{"formula": "6-atom W nanocluster on a single-layer 1T-PtSe2 nanosheet", "case": "unreacted adsorbed state", "xc": "HSE06+D3(BJ)//r²SCAN+rVV10", "remark": "the same calculation in r2SCAN+rVV10 missed its lab check; a larger cell may hold a lower, longer shape; rests on an intact structure that is metastable against reacting with the surface; the program warned about an electronic state; the flat form isn't level", "energy of the heaped or upright form less the flat-lying form [eV]": -2.78}
{"formula": "cubic MgO", "sg": "Fm-3m", "case": "complex of H at an interstitial site and H at an interstitial site (H_i–H_i), charge -1, spin 1/2, about D2h symmetry, nucleus: Mg with 2 H at 1.76 Å and 4 O at 2.03 to 2.14 Å, 1.76 Å from the atom with the most spin, mean of 2 alike", "xc": "hybrid DFT (HSE06)", "remark": "this charge is never the stable one; the isotropic part lacks core polarization", "isotropic ²⁵Mg hyperfine coupling a [MHz]": 6.98, "axial ²⁵Mg hyperfine coupling b (A∥ = a + 2b) [MHz]": -0.57}
{"formula": "In2O3 in the amorphous state", "case": "In atom (neighbours O at 2.09, 2.12, 2.14, 2.17 and 2.20 Å; nearest metal In at 3.09 Å; 2.15 Å from the defect) at an O vacancy (charge +2; the missing O was bonded to 3 In; nearest metals In at 2.2 Å, In at 2.6 Å, In at 2.7 Å, In at 3.4 Å and In at 3.7 Å)", "xc": "r²SCAN ΔSCF", "remark": "not checked against measurements; a learned potential made the glass; includes a lasting rearrangement of the glass; without the cell's charged background, about 0.2 eV higher per unit of positive charge", "core-level In 3d binding-energy shift (relative to its element's mean in the defect-free film) [eV]": 0.70}
{"formula": "gas-phase ion-pair formation e⁻ + AlMe(vinyl) → Al(vinyl)⁺ + CH3⁻ + e⁻", "xc": "ωB97M-V//ωB97X-D3(BJ)", "remark": "not checked against measurements", "thermochemical threshold energy at 0 K [eV]": 9.50}
{"formula": "orthorhombic V3PN", "sg": "Cmcm", "xc": "PBEsol + Boltzmann transport", "remark": "the same calculation in r2SCAN missed its lab check; the phonons aren't converged; the mean free path is too short for Boltzmann transport to be reliable", "phonon-limited resistivity at 673 K (along a) [μΩ cm]": 175, "phonon-limited resistivity at 673 K (along b) [μΩ cm]": 259, "phonon-limited resistivity at 673 K (along c) [μΩ cm]": 122, "phonon-limited resistivity at 673 K (averaged over directions) [μΩ cm]": 168}
{"formula": "gaseous IrCp(NCMe)", "case": "name: (acetonitrile)(cyclopentadienyl)iridium", "xc": "B2GP-PLYP-D3(BJ)//ωB97X-D3(BJ)", "remark": "not checked against measurements", "vertical ionization energy [eV]": 5.72, "adiabatic ionization energy [eV]": 5.59}
{"formula": "Al–Ge co-doped polar o-phase ZrO2 (Pca2_1) with Al on 6.25% and Ge on 3.12% of cation sites, compensated by vacancies on 1.56% of O sites", "case": "fully relaxed, one Zr29Al2GeO63 SQS, uniform shift-across (SA) switching path through Pbcm, O passing through the cation planes", "xc": "DFT-PBEsol", "remark": "not checked against measurements; the polar phase is strongly distorted", "switching barrier [meV per formula unit]": 145.8, "energy of the reversed state relative to the start, with the dopants left in place [meV per formula unit]": 16.0, "spontaneous polarization (half the charge switched along c) [μC/cm²]": 78.8}
{"formula": "decomposition of surface-bound SiH2CH3 to CH3* and SiH2* on Ru/Si-terminated CsCl-type RuSi (110)", "xc": "rev-vdW-DF2", "remark": "not checked against measurements", "reaction energy (each species adsorbed separately) [eV]": 0.97}
{"formula": "β-Si3N4", "case": "Nb substituting for Si (Nb_Si), ground-state configuration in each charge state", "xc": "DD-r²SCAN", "remark": "not checked against measurements", "lowest principal value of the elastic dipole (positive if it expands the crystal) (charge +1, Fermi level at the valence band top) [eV]": 10.6, "middle principal value of the elastic dipole (positive if it expands the crystal) (charge +1, Fermi level at the valence band top) [eV]": 16.3, "highest principal value of the elastic dipole (positive if it expands the crystal) (charge +1, Fermi level at the valence band top) [eV]": 18.7}
{"formula": "zinc-blende GeSi", "sg": "F-43m", "case": "K on Si's site", "xc": "DFT (r2SCAN)", "unpaired electrons (charge +1)": 0.0, "unpaired electrons (charge 0)": 1, "unpaired electrons (charge -1)": 0.0, "local moment on the K atom (charge 0, in its PAW sphere) [μB]": 0.04}
{"formula": "the reaction CHF3* → CF3* + H* on Rh(111)", "xc": "rev-vdW-DF2", "remark": "this method missed its lab check", "activation barrier from the adsorbed reactant [eV]": 0.92, "energy of the transition state relative to the gas-phase reactant [eV]": 0.73}
{"formula": "amorphous SiO2 with 4.1 OH per nm²", "case": "reaction O-H* + HfCl4 → O-HfCl3* + HCl at a full inhibitor layer of bis(dimethylamino)dimethylsilane (bound by SiMe2(NMe2)2 + H* → SiC4H12N* + C2H7N; 2.1 per nm²), 1.45 nm² cell", "xc": "rev-vdW-DF2//r²SCAN+rVV10", "remark": "not checked against measurements; one patch of a glass that a learned potential made; the slab has a lower form; the top may be a constrained point on the way into the layer", "transition-state energy (relative to the separated reactants) [eV]": -0.32, "shift of the transition-state energy by the inhibitor (inhibited less uninhibited surface, each at its best site) [eV]": 0.15}